First-principles data

Formula; Case; Theory; Remark; Result
amorphous Al2O3 with 7.2 OH per nm²; "reaction O-H* + GaCl3 → O-GaCl2* + HCl at a full inhibitor layer of (dimethylamino)trimethylsilane (bound by SiMe3(NMe2) + H* → SiC3H9* + C2H7N; 2.7 per nm²), 1.11 nm² cell, gas at 10 Pa"; transition-state theory on rev-vdW-DF2//r²SCAN+rVV10; "not checked against measurements; one patch of a glass that a learned potential made; the slab has a lower form; with estimated vibrations"; "Arrhenius activation energy at 250 °C, relative to the adsorbed state 1.19 eV; log10 of the rate constant from the adsorbed state in s⁻¹ at 250 °C 1.7; common logarithm of the rate coefficient for the reverse process (per second) at 250 °C 10.2; log10 of the reaction probability at 250 °C -6.0"
otherwise unpassivated Ge(001)-(2×1); "reaction BH* → B* + H* (decomposition of an adsorbed fragment; the group's H moves to a surface Ge atom that is bonded to its site) bridging neighbouring atoms of two dimers in one row (Ge and Ge), in-plane supercell area 2.56 nm²"; rev-vdW-DF2//r²SCAN+rVV10; "not checked against measurements; the surface rearranged as it relaxed"; ΔE to the best-site product found 0.82 eV
amorphous In-Ga-Zn oxide (In:Ga:Zn = 3:1:1); "O atom (bonded to 3 In and 1 Ga; 3.61 Å from the defect) at an O vacancy holding one H (charge -1; as H on metal; the missing O was bonded to 3 In; nearest metals In at 1.8 Å, In at 1.9 Å, In at 2.1 Å, Ga at 3.5 Å and In at 3.7 Å)"; LAK on r²SCAN geometries; "such values missed their lab check; a learned potential made the glass; it may ionize in a larger cell; metals trap two of the electrons, and in HSE06 such forms are almost never as stable as charge +1"; NQCC C_Q for ¹⁷O 1.87 MHz
3-atom Co nucleus on a Rh(111) substrate; lowest-energy flat-lying configuration; GGA-PBEsol; -; "smallest Co-Co separation within the cluster 2.31 Å; shortest distance to a surface Rh atom 2.40 Å; total Bader charge of the cluster 0.66 e; net Hirshfeld spin moment of the cluster 6.3 Bohr magnetons; adhesion energy of the cluster to the support, without cluster relaxation energy (positive = attractive) 9.00 eV"